Simulation summary

orthorhombic platinum dioxide (010) on an orthorhombic yttrium borate (100) substrate / r2SCAN+rVV10 with HSE06 band edges / VBO (PtO₂ − YBO₃): 1.18 eV / CBO (PtO₂ − YBO₃): -3.82 eV
tetragonal zinc tin phosphide (110) deposited on tetragonal AlInP₂ (100) [zincblende (110)] / r2SCAN+rVV10 / work of separation per unit area: 2.04 J/m² / shortest interfacial contact distance: 2.36 angstrom / interfacial dipole: -0.00146 eV
Mg₂Ga₂S₅ bilayer / r2SCAN+rVV10 / out-of-plane interlayer stiffness: 43.5 GPa/nm / shear-mode force constant per unit area: 12.7 GPa/nm / interlayer gap measured between outermost atom centers: 3.18 angstrom
BaSn₀.₇₅Ti₀.₂₅O₃/lanthanum lutetium oxide heterojunction (substrate: Ba₀.₅Sr₀.₅ZrO₃(001)) / a dielectric-dependent hybrid with spin–orbit coupling / VBO (BaSn₀.₇₅Ti₀.₂₅O₃ − LaLuO₃): -0.482 eV / calculated band gap of BaSn₀.₇₅Ti₀.₂₅O₃: 4.05 eV / calculated band gap of LaLuO₃: 6.60 eV
a-ZrO₂ covered by GaMo / r²SCAN (remark: a learned potential made the glass) / work function of the separated electrode: 4.24 eV / unrelaxed work of adhesion: 1.10 J/m²
orthorhombic Ba₂ZnSb₂ (010) on a monoclinic bismuth vanadate (010) substrate / r2SCAN+rVV10 with HSE06 band edges / VBO (Ba₂ZnSb₂ − BiVO₄): 2.69 eV / CBO (Ba₂ZnSb₂ − BiVO₄): 0.167 eV
cubic gallium phosphide (110) on a monoclinic lanthanum disilicate (011) substrate / r2SCAN+rVV10 with HSE06 band edges / VBO (GaP − La₂Si₂O₇): 2.31 eV / CBO (GaP − La₂Si₂O₇): -2.43 eV
monoclinic zinc tungstate (110) on a rhombohedral indium fluoride (101̄4) substrate / r2SCAN+rVV10 with HSE06 band edges / VBO (ZnWO₄ − InF₃): 1.58 eV / CBO (ZnWO₄ − InF₃): -0.515 eV
Fm-3m TbTe(100) on Fm-3m TaN(100), fit 2 / r2SCAN+rVV10 / work of separation per unit area: 1.17 J/m² / shortest interfacial contact distance: 2.29 angstrom / V_CPD: 0.153 eV
yttrium (0001)–1L-α-In₂Se₃ (tetrahedral indium down) interface / r2SCAN+rVV10 with HSE06 band edges (remark: the sheet didn't stay whole; this method failed a lab check: a barrier's change between two contacts, against spectra) / n-type Schottky barrier height: 0.334 eV / p-type Schottky barrier height: 1.20 eV
Si₀.₇₁₈₇₅Ge₀.₂₈₁₂₅/Si₀.₈₇₅Ge₀.₀₆₂₅Sn₀.₀₆₂₅ heterojunction (substrate: Si(001)) / HSE06 with spin–orbit coupling / CBO (Si₀.₈₇₅Ge₀.₀₆₂₅Sn₀.₀₆₂₅ − Si₀.₇₁₈₇₅Ge₀.₂₈₁₂₅): -0.0914 eV / VBO (Si₀.₇₁₈₇₅Ge₀.₂₈₁₂₅ − Si₀.₈₇₅Ge₀.₀₆₂₅Sn₀.₀₆₂₅): -0.00161 eV / calculated band gap of Si₀.₇₁₈₇₅Ge₀.₂₈₁₂₅: 0.915 eV / calculated band gap of Si₀.₈₇₅Ge₀.₀₆₂₅Sn₀.₀₆₂₅: 0.822 eV
cubic platinum diarsenide (100) on an orthorhombic Ba₂PdF₆ (100) substrate / r2SCAN+rVV10 with HSE06 band edges / VBO (PtAs₂ − Ba₂PdF₆): 2.72 eV